Calculated properties

r2SCAN with semicore states gives an O atom (bonded to 1 In and 2 Ga at 1.84 to 2.32 Å) in underdense amorphous InGaZnO4 of density 4.75 g/cm³ (quenched, defect-free, sample ID 4) (remark: such values missed their lab check; a learned potential made the glass) a quadrupole coupling C_Q of ¹⁷O of 4.21 MHz.